Computed values

PBEsol gives LaPt2ZnAg in F222 a calculated bandgap energy of 0.00 eV.

HSE12s predicts that SiSSe in Cc (constrained to the GeSSe lattice) has a calculated bandgap energy of 3.79 eV.